First-principles data

[MACE-MPA-0 (machine-learned potential)] cubic HfAg3S4 (space group P-43m), scandium atom occupying a hafnium lattice site (Sc_Hf), substitution level 1/4: ΔE_sub = 0.86 eV
[hybrid DFT (HSE06)] orthorhombic Sr2MgGa3Al4 (space group C222), barium atom occupying a strontium lattice site (Ba_Sr), substitution level 1/6: ΔE_sub = -0.05 eV